{"formula": "indium phosphide (InP)", "case": "missing phosphorus atom complexed with a substitutional silicon impurity at the indium site", "xc": "HSE06", "spin magnetic moment in the +3 charge state [μB]": 1, "spin magnetic moment in the +2 charge state [μB]": 0, "spin magnetic moment in the +1 charge state [μB]": 1, "spin magnetic moment in the 0 charge state [μB]": 0}
{"formula": "Si", "case": "carbon in an interstitial position complexed with a substitutional bismuth impurity", "xc": "HSE06", "remark": "the host may rearrange around Bi_Si–C_i(-1)", "spin magnetic moment in the -1 charge state [μB]": 0}
{"formula": "m-HfO2", "case": "fluorine in an interstitial position complexed with a substitutional lutetium impurity at the hafnium site", "xc": "HSE06", "remark": "Lu_Hf–F_i can rearrange into a lower defect", "spin magnetic moment in the -2 charge state [μB]": 0}
{"formula": "ordered Hf0.5Zr0.5O2", "sg": "Pc", "case": "substitutional gallium impurity at the hafnium site complexed with a substitutional fluorine impurity at the oxygen site, an ordered alloy", "xc": "HSE06", "spin magnetic moment in the +1 charge state [μB]": 1, "spin magnetic moment in the 0 charge state [μB]": 0}